Task: estimate the LDA result for orthorhombic Mg2O6SiZr in Pmm2.
Answer: me* 0.41 m₀

Task: estimate the PBEsol result for anti-Ruddlesden-Popper OSb2Sr4.
Answer: me* 0.21 m₀

Task: estimate the vdW-DF-cx result for trigonal SeTe5Zn6 in P3m1 (uniaxial strain ε = -1% along [1-100]).
Answer: me* 0.12 m₀

Task: estimate the LDA result for cubic Br3ClK4 in Im-3m.
Answer: me* 0.33 m₀